DFT results

Within r2SCAN, an As vacancy with 2 added F near the interface of Al2O3 on As-terminated In0.5Ga0.5As(001) (1.1 Å inside the In0.5Ga0.5As from interface 1, where its top As-terminated (001) surface meets Al2O3) (remark: one site in one model; not checked against measurements) is found to have a binding energy (positive if bound) relative to 2 separate atoms of interstitial F 8.6 Å into the In0.5Ga0.5As (Fermi level at the VBM of In0.5Ga0.5As) of 5.05 eV, a binding energy (positive if bound) relative to 2 separate atoms of interstitial F 8.6 Å into the In0.5Ga0.5As (Fermi level at mid-gap of In0.5Ga0.5As) of 4.86 eV and a binding energy (positive if bound) relative to 2 separate atoms of interstitial F 8.6 Å into the In0.5Ga0.5As (Fermi level at the CBM of In0.5Ga0.5As) of 4.66 eV.